Computed values

Calculations on the clean GaN(101̄0) surface with an adsorbed Ru_5 cluster (minimum-energy piled-up or vertical arrangement) with r2SCAN+rVV10 yield a cluster-projected net spin moment, Hirshfeld scheme of 1.9 μ_B.